Calculated properties

H at the coincidence interface of Mo(110) with N-terminated WC-type TaN(0001), one solute atom per 1.05 nm², matched at 15:14 surface cells, rotated by 0.4°, TaN strained by 1.4% and -0.7% by RPBE (remark: the same calculation in r2SCAN missed its lab check; an idealized interface, with no sites tried inside the TaN; the fracture surfaces are metastable) → Rice-Wang change in work of separation per solute atom, solute on the TaN fracture surface (negative if embrittling) -0.99 eV
a-InGaZnO4 (cooling rate 3 K/ps), Zn atom (bonded to 4 O; 3.88 Å from the defect) at an O vacancy holding one H (charge -1; as H on metal; the missing O was bonded to 1 Ga and 3 Zn; nearest metals Zn at 2.0 Å, Ga at 2.0 Å, In at 2.1 Å, Zn at 2.8 Å and Ga at 2.9 Å) by HSE06 on r2SCAN geometries (remark: such values missed their lab check; a learned potential made the glass; metals trap two of the electrons, and in HSE06 such forms are almost never as stable as charge +1) → ⁶⁷Zn quadrupolar coupling constant C_Q -18.9 MHz